Compound & System & Theory & Remark & Result \\
\hline
the reaction cyclo[CH(O)CH2CH2CHCHCH2CH2CH]* → cod* + O* on Cu(111) & cod: 1,5-cyclooctadiene & RPBE//rev-vdW-DF2 & - & E$_{a}$ from the adsorbed reactant 1.11 eV \\
amorphous Al$_{2}$O$_{3}$ surface bearing 7.2 OH groups per nm² & reaction triazole* → triazole at a full inhibitor layer of 1,2,4-triazole (bound by triazole + OH* → C2H2N3* + H2O; 2.7 per nm²), 1.11 nm² periodic slab model & transition-state theory on optB88-vdW//r²SCAN+rVV10 & r2SCAN+rVV10 missed its lab check on layers' densities and losses; one patch of a glass that a learned potential made; the slab has a lower form & E$_{a}$ for desorption of the gaseous product (Arrhenius, 250 °C) 1.21 eV; log10 of the desorption rate constant of the gaseous product in s⁻¹ at 250 °C 6.2 \\